Simulation summary

Q: What does GGA-PBEsol give for the Hf-Al-Pb compound Hf4AlPb (I422)?
A: The density of states within about 0.4 eV of the Fermi energy is 0.709 states/eV per atom and the highest Gamma-point phonon wavenumber of the calculated cell is 372.9 1/cm.

Q: What does r²SCAN give for the Co-Ni compound Co3Ni5 (P2/m)?
A: The density of states within about 0.4 eV of the Fermi energy is 0.927 states/eV per atom, the spin polarization P close to the Fermi level is -70.58 % and the maximum spin magnetic moment on a single atom is 2.010 μ_B.

Q: What does HSE give for FrPtH2 (francium platinum hydride) (Cmcm)?
A: The density of states within about 0.4 eV of the Fermi energy is 0.153 states/eV per atom and the highest Gamma-point phonon wavenumber of the calculated cell is 1621 1/cm.

Task: estimate the r²SCAN result for HfZrMoNi (P4mm).
Answer: density of states within about 0.4 eV of the Fermi energy 0.810 states/eV per atom